Simulation summary

Formula & Space group & Theory & Nanoparticle formation energy ΔE$_{f}$ at a size of 5 nm, using slab models relaxed only with a machine-learned interatomic potential [eV atom⁻¹] \\
\hline
Ga2GeTe & I-42d & r²SCAN+rVV10, with faces that a learned potential relaxed and DFT didn't & -0.064 \\